Calculated properties

PBEsol ΔSCF on r²SCAN geometries run on wurtzite GaN, Cu substitutional on Ga, charge -2, atom: Cu with 4 N at 2.03 to 2.08 Å, part of the defect (remark: such values missed their lab check, which had only other elements) finished: Cu 2p binding energy minus that of interstitial copper in charge state +1 = -4.02 eV